Within r2SCAN, O substituting for As at the As core of a 90° Shockley partial in AlAs (space group #216) (Burgers vector 1/6⟨112⟩, line along ⟨110⟩, glide plane (111), core structure: glide set, with the double-period reconstruction, one defect per 16.1 Å of line) is found to have an O nearest-neighbour distance at the dislocation core (q = -1) of 1.85 Å, a Löwdin atomic charge of O at the dislocation core (defect charge state -1) of -0.82 e, a separation between the most favourable binding site and the centre of the dislocation core in charge state -1 of 0.7 Å and a Voronoi excess volume, before segregation, of its most favourable core site at charge -1 of 2.0 %.